Calculated properties

| crystal | space group | functional | V/N [Å3/atom] |
|---|---|---|---|
| BaAg2SiS4 | I-42m | r2SCAN+D3(BJ) | 22.5 |